Simulation summary

reaction Ru(CH2CHCHCH2)(PhEt)* → Ru(cyclo[C(CHCH3)CHCHCHCHCH])(CH2CHCHCH2)* + H* on Ru(0001) precovered with 7.5 NH per nm², 1.59 nm² cell, PhEt: ethylbenzene by harmonic transition-state theory on rev-vdW-DF2 (remark: this method missed its lab check on clean surfaces' barriers; an adsorbate's ring lies on the surface, and has nearly left its metal; the layer has a lower arrangement that the search missed; may be too fast, as any rise to the separated fragments isn't counted) -> log10 of the forward rate constant in s⁻¹ (200 °C) 7.9, log10 of the forward rate constant in s⁻¹ (300 °C) 8.7, log10 of the forward rate constant in s⁻¹ (400 °C) 9.3
reaction Ir(cod)(Cp)* + O* → Ir(cyclo[CCHCHCHCH])(cod)* + OH* on Ir(111) precovered with 7.4 O per nm², 1.61 nm² cell, cod: 1,5-cyclooctadiene by harmonic transition-state theory on RPBE//rev-vdW-DF2 (remark: a lower path, on which other bonds change too, may exist; may be too fast, as any rise to the separated fragments isn't counted) -> log10 of the forward rate constant in s⁻¹ (200 °C, per site at unit coverages) 5.5, log10 of the forward rate constant in s⁻¹ (300 °C, per site at unit coverages) 6.8, log10 of the forward rate constant in s⁻¹ (400 °C, per site at unit coverages) 7.8
dissociation of adsorbed Cu(hfac)(cod) into adsorbed Cu(cyclo[CCH₂CH₂CHCHCH₂CH₂CH])(hfac) and adsorbed H on Al-terminated θ-CuAl₂(001) carrying 3.8 preadsorbed C₂H₅ per nm², 1.83 nm² cell, cod: 1,5-cyclooctadiene, hfac: hexafluoroacetylacetonate by harmonic transition-state theory on r²SCAN+rVV10//rev-vdW-DF2 (remark: the same calculation in rev-vdW-DF2 missed its lab check on clean surfaces' barriers; the layer rearranges into a higher form than its reference, and a lower one may exist; an adsorbed state may be short-lived; it may split as it lands; the barrier may be too high, as the path starts above the reactants' lowest state; the surface itself rearranges; may be too fast, as any rise to the separated fragments isn't counted) -> log10 of the forward rate constant in s⁻¹ (200 °C) -4.8, log10 of the forward rate constant in s⁻¹ (300 °C) -1.8, log10 of the forward rate constant in s⁻¹ (400 °C) 0.3
reaction Ni(tmeda)Cl2* → Ni(CH3N(CH3)CH2CHN(CH3)CH3)Cl2* + H* on Ni(111), tmeda: tetramethylethylenediamine by harmonic transition-state theory on rev-vdW-DF2 (remark: this method missed its lab check on barriers; the barrier may be far too high, as the path may not begin at the reactant's lowest pose; it probably has a faster way to split; only an estimate, as no saddle converged) -> log10 of the forward rate constant in s⁻¹ (200 °C) -1.5, log10 of the forward rate constant in s⁻¹ (300 °C) 0.9, log10 of the forward rate constant in s⁻¹ (400 °C) 2.6, log10 of the backward rate constant in s⁻¹ (300 °C, per site at unit coverages) -6.2, log10 of the reaction probability per collision from the gas (300 °C) 0.0
the reaction chd* → cyclo[CH2CHCHCHCHCH]* + H* on Rh(111) precovered with 1.3 hfac per nm², 1.57 nm² cell, chd: 1,3-cyclohexadiene, hfac: hexafluoroacetylacetonate by harmonic transition-state theory on rev-vdW-DF2 (remark: this method missed its lab check on clean surfaces' barriers; may be too fast, as any rise to the separated fragments isn't counted) -> log10 of the forward rate constant in s⁻¹ (200 °C) 11.4, log10 of the forward rate constant in s⁻¹ (300 °C) 11.8, log10 of the forward rate constant in s⁻¹ (400 °C) 12.0
reaction Sc(cyclo[CCHCHCHCH])(Cp)* → Sc(Cp)* + cyclo[CCHCHCHCH]* on Sc/Si-terminated ScSi(010) (axes c < a < b) by harmonic transition-state theory on r²SCAN+rVV10//rev-vdW-DF2 (remark: the same calculation in rev-vdW-DF2 missed its lab check on barriers; a much lower path may exist; no saddle, and the path may rise further) -> log10 of the forward rate constant in s⁻¹ (200 °C) -11.5, log10 of the forward rate constant in s⁻¹ (300 °C) -7.1, log10 of the forward rate constant in s⁻¹ (400 °C) -3.9, log10 of the backward rate constant in s⁻¹ (300 °C, per site at unit coverages) 6.1
CH₃CH₂C* → CH₃CHC* + H* on the Al-terminated D0₂₃ ZrAl₃(110) surface by harmonic transition-state theory on r²SCAN+rVV10//rev-vdW-DF2 (remark: the same calculation in rev-vdW-DF2 missed its lab check on barriers) -> log10 of the forward rate constant in s⁻¹ (200 °C) 7.2, log10 of the forward rate constant in s⁻¹ (300 °C) 8.1, log10 of the forward rate constant in s⁻¹ (400 °C) 8.7, log10 of the backward rate constant in s⁻¹ (300 °C, per site at unit coverages) 8.8
the reaction CH3CHCH2* → CH2CHCH2* + H* on Ni-terminated δ-Ni2Si(100) (axes b < a < c) precovered with 13.4 Si per nm², 1.05 nm² cell by harmonic transition-state theory on optB88-vdW//rev-vdW-DF2 (remark: the same calculation in rev-vdW-DF2 missed its lab check on clean surfaces' barriers; the surface itself rearranges; the barrier may be too high, as the path starts above the reactants' lowest state) -> log10 of the forward rate constant in s⁻¹ (200 °C) -1.2, log10 of the forward rate constant in s⁻¹ (300 °C) 1.3, log10 of the forward rate constant in s⁻¹ (400 °C) 3.2, log10 of the backward rate constant in s⁻¹ (300 °C, per site at unit coverages) 2.0